Calculated properties

Calculations on the band of the C-C stretch of CH3 bonded to C (the lower in wavenumber of 2 such; 3 modes per cell) at the reacting site after the step O-H* + Hf(OiPr)4 → O-Hf(OiPr)3* + iPrOH on α-cristobalite SiO2(101) with 4.9 single silanols per nm² (1.6 nm² cell) with PBEsol (remark: not checked against measurements; another conformer than in r2SCAN+rVV10; the product may have lower forms) yield an out-of-plane IR intensity per cell of 5.6 km/mol.
With rev-vdW-DF2, we obtain for the band of the symmetric stretch of H bonded to Ge and Si (one mode per cell) at the reacting site after the step Ge2H6(g) → Ge2H5* + H* (at the two atoms of one dimer (bare Ge and bare Ge)) on clean, 2×1-reconstructed (001) face of silicon (cell covering 2.4 square nanometres) (remark: not checked against measurements; the product may have lower forms) an out-of-plane IR intensity per cell of 2.9 km/mol.
Calculations on the band of the Si-N stretch of NH2 bonded to Si (mixed with the motion of the slab's own bonds; 6 modes per cell) at the reacting site before the step N-MoF5* + N2H4 → N-MoF4(NHNH2)* + HF (earlier: MoF6 binds at N-H and loses F as HF; one surface proton had also moved) on β-Si3N4(0001) functionalized with NH2 at 6.0/nm² and NH at 6.0/nm² (cell covering 1.5 square nanometres) with rev-vdW-DF2 (remark: not checked against measurements; less sure, as it couples to atoms that were held) yield an out-of-plane IR intensity per cell of 70 km/mol.
With r2SCAN+rVV10, we obtain for the band of the rock of CH3 bonded to C (the 2nd highest in wavenumber of 3 such; one mode per cell) at the reacting site after the step O-AlMe(OiPr)* + H2O → O-Al(OH)(OiPr)* + CH4 (earlier: AlMe2(OiPr) monomer binds at O-H and loses Me as CH4) on amorphous InGaZnO4 surface carrying 6.9 × 10¹⁴ OH/cm² (cell covering 1.2 square nanometres) (remark: not checked against measurements; one small patch, and a learned potential made the glass; the product may have lower forms) an out-of-plane IR intensity per cell of 22 km/mol.